{"formula": "WNiSe₄", "sg": "P2/c, #13", "case": "[100] axis strained uniaxially by +0.75%", "xc": "SevenNet-l3i5 (machine-learned potential)", "energy relative to the unstrained cell [meV/atom]": 0.193, "uniaxial stress, positive in tension [GPa]": 0.430}
{"formula": "GaAlIn₂Zr₄", "sg": "Cmmm, #65", "case": "(001) biaxial strain, ε = -2%", "xc": "r2SCAN+D3(BJ)", "remark": "doubtful", "energy relative to the unstrained cell [meV/atom]": 11.54}
{"formula": "Au₂Mg₂Ca₃P₄", "sg": "P3̄m1, #164", "case": "strained +2.4% in shear between [0001] and [11̄00]", "xc": "DFT-PBEsol", "energy relative to the unstrained cell [meV/atom]": 1.405, "shear stress [GPa]": 0.906}
{"formula": "bismuth nickel oxide", "sg": "R3c, #161", "case": "[0001] axis strained uniaxially by +2%", "xc": "DFT (r2SCAN)", "energy relative to the unstrained cell [meV/atom]": 1.922, "uniaxial stress, positive in tension [GPa]": 3.128}
{"formula": "Al2B3As3Sb2", "sg": "Imm2", "case": "+3% uniaxial strain along [010], other dimensions held", "xc": "PET-OMat-S (machine-learned potential)", "energy relative to the unstrained cell [meV/atom]": 7.810, "uniaxial stress, positive in tension [GPa]": 4.162}
{"formula": "RuTiBr₆", "sg": "P3̄1m, #162", "case": "(0001) biaxial strain, ε = +1%", "xc": "rev-vdW-DF2", "energy relative to the unstrained cell [meV/atom]": 0.194, "mean in-plane stress, positive in tension [GPa]": 0.285}
{"formula": "magnesium carbodiimide", "sg": "R3̄m, #166", "case": "(112̄0) biaxial strain, ε = -1%", "xc": "MACE-MPA-0 (machine-learned potential)", "energy relative to the unstrained cell [meV/atom]": 1.917, "mean in-plane stress, positive in tension [GPa]": -2.667}
{"formula": "chalcopyrite ZnSnP2", "sg": "I-42d", "case": "+3% biaxial strain in the (110) plane", "xc": "DFT (r2SCAN)", "energy relative to the unstrained cell [meV/atom]": 19.17, "mean in-plane stress, positive in tension [GPa]": 4.398}
{"formula": "tellurantimony (diantimony tritelluride)", "case": "strained +2.25% in shear between [11̄00] and [0001]", "xc": "PBEsol+D3(BJ)", "energy relative to the unstrained cell [meV/atom]": 2.477, "shear stress [GPa]": 1.139}
{"formula": "TiCu2", "sg": "Cmcm", "case": "+0.75% uniaxial strain along [001]", "xc": "EAM (force field)", "remark": "doubtful: it relaxed to a cell whose proportions differ from the given one's by over 8%", "energy relative to the unstrained cell [meV/atom]": 0.264, "uniaxial stress, positive in tension [GPa]": 0.829}
{"formula": "HfSn4Se10", "sg": "P-3m1", "case": "-1.5% uniaxial strain along [1-100]", "xc": "r2SCAN+D3(BJ)", "energy relative to the unstrained cell [meV/atom]": 2.022, "uniaxial stress, positive in tension [GPa]": -1.626}
{"formula": "half-Heusler TiPtGe", "sg": "F-43m", "case": "+3.6% shear strain between [001] and [110]", "xc": "MACE-MPA-0+D3(BJ) (machine-learned potential)", "energy relative to the unstrained cell [meV/atom]": 4.697, "shear stress [GPa]": 2.406}
{"formula": "rhombohedral bismuth iron oxide", "sg": "R3c, #161", "case": "strained +2.25% in shear between [11̄00] and [0001]", "xc": "PET-OMat-S+D3(BJ) (machine-learned potential)", "energy relative to the unstrained cell [meV/atom]": 1.023, "shear stress [GPa]": 1.141}
{"formula": "AuRh7", "sg": "Fm-3m", "case": "+1.2% uniaxial strain along [110]", "xc": "SevenNet-0 (machine-learned potential)", "energy relative to the unstrained cell [meV/atom]": 1.067, "uniaxial stress, positive in tension [GPa]": 1.871}
{"formula": "C6HF5O", "sg": "Cc", "case": "-3% uniaxial strain along [100], other dimensions held", "xc": "r2SCAN+D3(BJ)-ATM", "energy relative to the unstrained cell [meV/atom]": 0.949, "uniaxial stress, positive in tension [GPa]": -0.968}
{"formula": "LuScTa2O8", "sg": "P2", "case": "-0.75% biaxial strain in the (100) plane", "xc": "DFT (r2SCAN)", "energy relative to the unstrained cell [meV/atom]": 1.063, "mean in-plane stress, positive in tension [GPa]": -1.478}